Computed values

Ag4Pt4Sc3Y [No. 8] was studied in DFT-r2SCAN, where its average DOS within approximately ±0.4 eV of the Fermi level equals 0.476 states/eV per atom and its E_mix (ref. YPtAg and ScPtAg, both Cmcm) equals 11.44 meV/atom.

Hf3Cu4Si2 [P-62m] was studied in HSE03, where its average DOS within approximately ±0.4 eV of the Fermi level equals 0.273 states/eV per atom.

A substitutional scandium impurity at the zirconium site in Pt2Se4Te2Zr [No. 156] (1 in 4) was studied in rVV10, where its average DOS within approximately ±0.4 eV of the Fermi level equals 0.239 states/eV per atom.

Within DFT-r2SCAN, a substitutional nickel impurity at the aluminum site in AlPt3 [No. 140] (12.5% Ni) is found to have an average DOS within approximately ±0.4 eV of the Fermi level of 0.770 states/eV per atom.

Within DFT-r2SCAN, AgCuGeMgO4 [No. 82] is found to have an average DOS within approximately ±0.4 eV of the Fermi level of 0.598 states/eV per atom.

V2WSi6 [C222] was studied in DFT-r2SCAN, where its average DOS within approximately ±0.4 eV of the Fermi level equals 0.390 states/eV per atom.

A substitutional carbon impurity at the oxygen site in OZr4 [No. 221] (1 in 7) was studied in BEEF-vdW, where its average DOS within approximately ±0.4 eV of the Fermi level equals 0.847 states/eV per atom.

Within DFT-HSE06, a substitutional gallium impurity at the silicon site in C4Ge3Si [No. 6] (1 in 4) is found to have an average DOS within approximately ±0.4 eV of the Fermi level of 0.190 states/eV per atom.

Within DFT (LDA), Co4Ge6Mn [No. 121] is found to have an average DOS within approximately ±0.4 eV of the Fermi level of 0.450 states/eV per atom, a spin polarisation near the Fermi level of -19.08 % and a maximum atom-resolved spin moment of 3.682 μB.

A neutral missing aluminum atom (next to 10 Al and 2 Cr) in Al7Cr [No. 225] (32-atom cell) was studied in rev-vdW-DF2, where its average DOS within approximately ±0.4 eV of the Fermi level equals 0.499 states/eV per atom, its spin polarisation near the Fermi level equals 6.09 % and its maximum atom-resolved spin moment equals 2.811 μB.

Cr3Ge [No. 223] was studied in DFT-PBEsol, where its average DOS within approximately ±0.4 eV of the Fermi level equals 0.752 states/eV per atom.

A substitutional arsenic impurity at the sulfur site (site 4 of 4) in S8TaW3 [No. 44] (1 in 16) was studied in GFN1-xTB (tight binding), where its average DOS within approximately ±0.4 eV of the Fermi level equals 0.318 states/eV per atom.

Within optB88-vdW, AsPd5Zr [No. 123] is found to have an average DOS within approximately ±0.4 eV of the Fermi level of 0.376 states/eV per atom.

Within SOGGA, a substitutional cesium impurity at the barium site in BaBiPt [No. 187] (1 in 8) is found to have an average DOS within approximately ±0.4 eV of the Fermi level of 0.579 states/eV per atom.

A neutral missing zirconium atom (3-fold site) in InN2Zr3 [No. 194] (36-atom cell) was studied in DFT-r2SCAN, where its average DOS within approximately ±0.4 eV of the Fermi level equals 0.394 states/eV per atom.

Within DFT-r2SCAN, a neutral manganese-on-palladium antisite (4-fold site) in As4Ca2MnPd3 [No. 115] (30-atom cell) is found to have an average DOS within approximately ±0.4 eV of the Fermi level of 0.311 states/eV per atom, a spin polarisation near the Fermi level of 6.11 %, a M_tot per cell of 16.81 μB and a maximum atom-resolved spin moment of 4.183 μB.